DFT results

## LaSeO3F (P21/m)
GGA-PBEsol results
lowest optical-branch frequency at the BZ center (negative for an imaginary mode): 36.44 cm-1

## Sn3As2S6(10-11) (P-3), slab thickness = 8.8 Å
HISS results
E_vac − E_VBM: 5.3 eV

## Ga3Al4P7 (R3), point defect V_Al^{0} (site 1 of 2), 28 atoms per supercell
SCAN+rVV10 results
net spin magnetisation per cell: 3 Bohr magnetons
largest single-site spin moment (m_max): 0.291 Bohr magnetons

## CaYPt4In2 (P-6m2)
r²SCAN results
density of states N(E) averaged over approximately EF ± 0.4 eV: 0.415 states/eV per atom